r²SCAN+rVV10 gives the Ag(100) (Fm-3m)/PtSi(011) (Pnma) interface, lattice match 3 a work of separation of 2.16 J/m2, a shortest nearest-neighbour distance across the interface of 2.43 Å and a work function difference (Ag minus PtSi) of -0.784 eV.